Simulation summary

MACE-MPA-0 (machine-learned potential) run on Rb3OI (P63/mmc), neutral rubidium vacancy defect (Vac_Rb), 30-site supercell, all Δμ = 0 relative to the elemental phases finished: E_form = 1.1 eV
DFT-PBEsol run on Ga4NP2Sb (P3m1), neutral gallium vacancy defect (Vac_Ga) (next to 3 P), 32-site supercell, all Δμ = 0 relative to the elemental phases finished: E_form = 0.4 eV
DFT-r2SCAN run on ordered Sn0.5Ge0.5 (P-1), neutral germanium vacancy defect (Vac_Ge) (site 3 of 3), Ge-rich environment, 24 atoms per supercell finished: E_form = 1.9 eV
r²SCAN+D3(BJ)-ATM run on ordered Ga0.875Al0.125Sb (Pmm2), neutral aluminum antisite on the gallium site (Al_Ga) (site 3 of 5), 32-site supercell, all Δμ = 0 relative to the elemental phases finished: E_form = 0.0 eV